Simulation summary

| Formula | Space group | Case | Functional | Result |
|---|---|---|---|---|
| ruthenium monoaluminide | Pm-3m, no. 221 | He diffusing interstitially, highest saddle point along the three-dimensional migration path, He adjacent to 1 Ru and 2 Al | r²SCAN | ħω of He (softer of two modes perpendicular to the path, fixed host) 62 meV; higher vibrational energy ħω of He perpendicular to the migration path (host atoms fixed) 125 meV |
| Rh | Fm-3m | interstitial He, another low site, He next to 4 Rh, 1.65 Å from the nearest ideal Rh site | r²SCAN | He LVM energy (lowest of 3 modes, fixed host) 54 meV; ħω_2 of He in the frozen host (ω1 ≤ ω2 ≤ ω3) 54 meV; highest He vibrational frequency ħω in the rigid-lattice approximation 54 meV |